Simulation summary

With transition-state theory on rev-vdW-DF2//r2SCAN+rVV10, we obtain for the reaction Mn(iPr-amd)2 → Mn(iPr-amd)* + iPr-amd* (Mn(iPr-amd)2 = bis(N,N'-diisopropylacetamidinato)manganese) on bare (111) face of copper (1.48 nm² surface unit cell, gas-phase pressure of 10 Pa) (remark: this method missed its lab check on sticking probabilities; from a constrained structure, not a true saddle; with estimated vibrations) a lg(k_rev/s⁻¹), T = 250 °C of 9.7.
With transition-state theory on ωB97M-V//r2SCAN+rVV10, we obtain for the reaction Ru(tmm)(CO)3 → Ru(tmm)(CO)2* + CO (Ru(tmm)(CO)3 = tricarbonyl(trimethylenemethane)ruthenium) at a full inhibitor layer of (dimethylamino)trimethylsilane (bound by SiMe3(NMe2) → SiC3H9* + C2H6N*; 0.7 per nm²) on dehydrated surface of amorphous SiO₂ bearing strained, exposed Si centers and 1.4 free OH groups per square nanometer (1.45 nm² surface unit cell, gas-phase pressure of 10 Pa) (remark: not checked against measurements; one patch of a glass that a learned potential made; the slab has a lower form; with estimated vibrations) a log10(k/s⁻¹) from the adsorbed state at 250 °C of -1.3.
With transition-state theory on rev-vdW-DF2//r2SCAN+rVV10, we obtain for HfCl4 adsorbed on a full inhibitor layer of aniline (bound by aniline + NH2* → C6H6N* + NH3; 3.8 per nm²), less one molecule per cell, on aminated monoclinic HfO₂(001) surface with 3.8 NH₂ and 3.8 OH groups per nm² (all in bridging sites) (1.06 nm² surface unit cell, gas-phase pressure of 10 Pa) (remark: not checked against measurements; the slab has a lower form; with estimated vibrations) a common logarithm of the fraction of sites occupied by the intact molecule at equilibrium at 250 °C, disregarding reactions of -0.2.
With transition-state theory on rev-vdW-DF2//r2SCAN+rVV10, we obtain for the reaction [C4H9S]* + Si(OH)(OtBu)3 → OH* + [C4H9S]Si(OtBu)3 (Si(OH)(OtBu)3 = tris(tert-butoxy)(hydroxy)silane) at a full inhibitor layer of butanethiol (bound by BuSH → C4H9S* + ½ H2; 5.7 per nm²) on bare (0001) face of ruthenium (1.57 nm² surface unit cell, gas-phase pressure of 10 Pa) (remark: not checked against measurements; a surface atom is drawn up, over an unknown barrier; an inhibitor lifts off the surface, over an unknown barrier; from a constrained structure, not a true saddle; its electronic state is in doubt; with estimated vibrations) a log10(k/s⁻¹) from the adsorbed state at 250 °C of -63.6.
With r2SCAN+rVV10, we obtain for the reaction RuCpEt(CO)2 → Ru(C5H5)(CO)2* + Et* (RuCpEt(CO)2 = dicarbonyl(cyclopentadienyl)(ethyl)ruthenium) at a full inhibitor layer of butanethiol (bound by BuSH → C4H9S* + ½ H2; 5.6 per nm²) on TiN(100) (clean surface) (surface cell area 1.78 nm²) (remark: not checked against measurements; from a constrained structure, not a true saddle; its electronic state is in doubt; the reference layer relaxed to a lower form) a barrier height measured from the adsorbed state of 5.55 eV.
With transition-state theory on r2SCAN+rVV10, we obtain for the reaction Mo(C6H6)2 → C12H11Mo* + H* (by C-H scission) at a full inhibitor layer of acetylacetone (enol) (bound by Hacac → C5H7O2* + ½ H2; 2.7 per nm²) on bare (110) face of tungsten (1.48 nm² surface unit cell, gas-phase pressure of 10 Pa) (remark: not checked against measurements; a structure isn't fully relaxed; an unconfirmed saddle; assumes that the H is carried off; the top may be a constrained point on the way into the layer; with estimated vibrations) a log10(r_net / s⁻¹) per site at 150 °C, competing reactions neglected of -27.4, a log10(r_net / s⁻¹) per site at 250 °C, competing reactions neglected of -22.3 and a log10(r_net / s⁻¹) per site at 350 °C, competing reactions neglected of -18.8.
Calculations on the reaction [C2H5O]* + MoO2Cl2 → Cl* + [C2H5O]MoO2Cl at a full inhibitor layer of ethanol (bound by EtOH + OH* → C2H5O* + H2O; 3.4 per nm²), less one molecule per cell, on amorphous MoO₃ with 4.1 OH/nm² (model of the native oxide on Mo) (1.46 nm² surface unit cell, gas-phase pressure of 10 Pa) with transition-state theory on optB88-vdW//r2SCAN+rVV10 (remark: not checked against measurements; in the adsorbed product the ligand only bridges to the surface; one patch of a glass that a learned potential made; with estimated vibrations) yield an Arrhenius activation energy for desorption of the gaseous product at 400 °C of 0.95 eV and a log10 of the desorption rate constant of the gaseous product in s⁻¹ at 400 °C of 12.2.
With transition-state theory on ωB97M-V//r2SCAN+rVV10, we obtain for the reaction MoF5* + H2 → MoHF4* + HF on amorphous WO3 with 4.1 OH per nm² (a model of tungsten's native oxide), carrying the product of MoF6 → MoF5* + F* (1.46 nm² cell, gas at 10 Pa) (remark: not checked against measurements; a higher saddle may lie on the way; an unconfirmed saddle; one patch of a glass that a learned potential made; the precursor's own reaction is doubtful) a log10(r_net / s⁻¹) per site at 150 °C, competing reactions neglected of -17.5, a log10(r_net / s⁻¹) per site at 250 °C, competing reactions neglected of -13.7, a log10(r_net / s⁻¹) per site at 350 °C, competing reactions neglected of -11.2 and a log10(r_net / s⁻¹) per site at 450 °C, competing reactions neglected of -9.3.
With ωB97M-V//r2SCAN+rVV10, we obtain for the reaction N-H* + Hf(NMe2)4 → N-Hf(NMe2)3* + HNMe2 (Hf(NMe2)4 = tetrakis(dimethylamido)hafnium) at a full inhibitor layer of pinacolborane (bound by HBpin + H* → BC6H12O2* + H2; 1.7 per nm²), less one molecule per cell, on amorphous Si3N4 with 4.3 NH2 and 4.3 NH per nm² (1.16 nm² cell) (remark: not checked against measurements; crowded by its periodic images; its edge-sharing tetrahedra may be unusually reactive; one patch of a glass that a learned potential made; the slab has a lower form) a barrier height measured from the adsorbed state of 0.33 eV.
With r2SCAN+rVV10, we obtain for tris(acetylacetonato)ruthenium adsorbed on amorphous-like RuO₂ layer on Ru(0001) with 3.8 surface OH per nm² (modelling Ru's native oxide) (surface cell area 1.57 nm²) (remark: one patch of a glass that a learned potential made) a difference in cell dipole moment, after minus before adsorption (positive if its positive end points outward) of 1.28 e Å, an adsorption-induced work function change of -1.46 eV, a zero-point energy correction to the adsorption energy of 0.06 eV and an adsorption entropy ΔS_ads at 250 °C and 1 bar, harmonic approximation of -258 J/(mol K).
With RPBE//r2SCAN+rVV10, we obtain for the reaction HfCp2Cl2 → C10H9Cl2Hf* + H* (by C-H scission, with the H going to the surface's N; HfCp2Cl2 = dichlorobis(cyclopentadienyl)hafnium) on bare cubic TaN(100), distorted (1.54 nm² cell) (remark: r2SCAN+rVV10 missed its lab check on barriers; a structure isn't fully relaxed; its electronic state is in doubt; the ideal slab's distortion is peculiar to this cell) a barrier height measured from the adsorbed state of 0.83 eV and an energy of the transition state with respect to the separated reactants of 0.76 eV.
With transition-state theory on optB88-vdW//r2SCAN+rVV10, we obtain for the reaction O-[C4H12NSi]* + WCl5 → O-WCl4* + [C4H12NSi]Cl at a full inhibitor layer of bis(dimethylamino)dimethylsilane (bound by SiMe2(NMe2)2 + H* → SiC4H12N* + C2H7N; 1.8 per nm²) on a-Al₂O₃ (7.2 OH/nm²) (1.11 nm² surface unit cell, gas-phase pressure of 10 Pa) (remark: not checked against measurements; from a constrained structure, not a true saddle; one patch of a glass that a learned potential made; the slab has a lower form; the true top may be higher; with estimated vibrations) a log10(r_net / s⁻¹) per site at 250 °C, competing reactions neglected of 3.7, a log10(r_net / s⁻¹) per site at 400 °C, competing reactions neglected of 2.6 and a log10(r_net / s⁻¹) per site at 550 °C, competing reactions neglected of 1.9.